{"formula": "amorphous multicomponent oxide with In, Ga and Zn cations in a mole ratio of 1:1:2", "case": "Zn atom (bonded to 4 O; 2.68 Å from the defect) at an O vacancy holding two H (charge +2; as one H on metal and a hydroxyl; the missing O was bonded to 2 In and 2 Zn; nearest metals Zn at 1.8 Å, In at 2.1 Å, In at 2.4 Å, Zn at 3.0 Å and Ga at 3.4 Å)", "xc": "DFT-r2SCAN", "remark": "not checked against measurements; a learned potential made the glass; without the cell's charged background, about 0.2 eV higher per unit of positive charge; with the core hole its sign may differ", "initial-state Zn 1s binding energy relative to the average for zinc in the defect-free film [eV]": 0.06, "initial-state Zn 1s core-level shift (CLS) from the same atom's binding energy in the pristine structure [eV]": 0.22}
{"formula": "Si0.5Ge0.5(100)-(2×1), with one H on each dimer atom", "case": "PH3 adsorbed, 1.22 nm² cell", "xc": "r2SCAN+rVV10", "remark": "one random arrangement of the alloy", "closest P···H contact, P of the molecule to H of the surface [angstrom]": 2.93}
{"formula": "the reaction NbH(Cp)* → Nb(Cp)* + H* on Si-terminated NbSi2(10-12)", "xc": "harmonic transition-state theory on optB88-vdW//rev-vdW-DF2", "remark": "the same calculation in rev-vdW-DF2 missed its lab check on barriers", "log10 of the rate constant of the forward reaction in s⁻¹ at 200 °C": 7.9, "log10 of the rate constant of the forward reaction in s⁻¹ at 300 °C": 8.8, "log10 of the rate constant of the forward reaction in s⁻¹ at 400 °C": 9.5, "log10(k_rev/s⁻¹) at 300 °C, per site at unit coverages": 8.1}
{"formula": "hydrogenated amorphous silicon carbide (SiC:H) with 42% H (modelled as Si40C44H60)", "case": "reaction Si-C + HF → Si-F + H-C of one molecule with one Si-C bond, at one 1.91 Å bond picked for a low product, with the attacked Si bonded to 1 H and 3 C, and the leaving C to 1 H and 3 Si at angles of 101°, 103° and 131° to the bond", "xc": "r2SCAN+rVV10", "remark": "this method missed its lab check on reaction energies; the glass is a bond-switching model", "product-state energy with the free molecule plus empty glass as the zero of energy (negative = more stable) [eV]": -2.15}
{"formula": "the gas-phase dissociation SnEt2Cl2⁻ → SnEtCl2 + C2H5⁻", "xc": "ωB97M-V//ωB97X-D3(BJ)", "remark": "not checked against measurements", "E_diss at 0 K [eV]": 4.07}
{"formula": "a 3-atom Rh cluster on TiN(111), with a full layer of F in the places of the next N", "case": "lowest form found, including any reaction with the surface", "xc": "RPBE", "remark": "the same calculation in r2SCAN+rVV10 missed its lab check; it reacts with the surface, and a lower structure may well be missing; an idealized termination", "island binding energy per atom with respect to well-separated adatoms (> 0 if bound) [eV]": 1.10, "ΔE per atom relative to bulk metal [eV]": 2.30, "cohesive energy per atom of the adsorbed cluster, including its bonding to the surface, vs. free atoms (positive = bound) [eV]": 2.69}
{"formula": "the CsCl-type IrAl(110) / 4 atomic planes of hcp Ru(0001) / CsCl-type IrAl(110) junction", "case": "listed from the bottom up, matched at 5:10:5 surface cells, strained by up to 3.2%, close-packed rows parallel", "xc": "DFT-r2SCAN", "remark": "an idealized interface", "net charge per unit area of the bottom IrAl from Bader analysis [e/nm²]": 2.6, "Bader charge transfer per unit area, Ru (positive when the Ru donates electrons) [e/nm²]": -5.2, "Bader net charge per unit area, upper IrAl [e/nm²]": 2.6}
{"formula": "NSi2H6⁻ + AlCl2 fragmentation channel in DEA to gaseous AlCl2(NSi2H6)", "xc": "r2SCAN-D4//ωB97X-D3(BJ)", "remark": "not checked against measurements", "reaction threshold energy from thermochemistry at 0 K [eV]": 1.62}
{"formula": "amorphous InZnO_x (In/Zn = 5/1)", "case": "In atom (bonded to 4 O; 2.54 Å from the defect) at interstitial H (charge -1; as a hydroxyl; nearest metals Zn at 2.1 Å, In at 2.5 Å, In at 2.5 Å, In at 2.6 Å and In at 3.2 Å)", "xc": "LAK on r2SCAN geometries", "remark": "such values missed their lab check, which had only other elements; a learned potential made the glass; it may ionize in a larger cell; metals trap two of the electrons, and in HSE06 such forms are almost never as stable as charge +1", "quadrupole coupling constant C_Q of ¹¹⁵In [MHz]": -341}
{"formula": "Re", "sg": "P63/mmc", "case": "slip by 1/3[-12-10] on (10-10)", "xc": "RPBE on r2SCAN geometries", "remark": "not checked against measurements", "unstable stacking energy, atoms relaxed only perpendicular to the fault plane [mJ/m²]": 913}
{"formula": "near-interface N vacancy in Si3N4/Si(001)", "case": "2.1 Å into the amorphous Si3N4 from interface 1, total charge +2, reaction: H in the N vacancy → the vacancy + H on a nearby anion", "xc": "HISS + transition-state theory with a kT/h prefactor", "remark": "one path at one site in one model; more than one step, with one saddle converged; the products have a lower arrangement; not checked against measurements", "log10(k_rev/s⁻¹) with zero-point energy correction at 125 °C": 2.4, "log10(k_rev/s⁻¹) with zero-point energy correction at 400 °C": 6.9}
{"formula": "ScAl7N8", "sg": "Cm", "case": "interstitial Cl, an ordered alloy", "xc": "DFT-r2SCAN", "r_min(Cl–Al), charge state q = +4 [angstrom]": 2.29, "r_min(Cl–N), charge state q = +1 [angstrom]": 1.72, "r_min(Cl–N), charge state q = 0 [angstrom]": 2.07, "r_min(Cl–Al), charge state q = -1 [angstrom]": 2.10}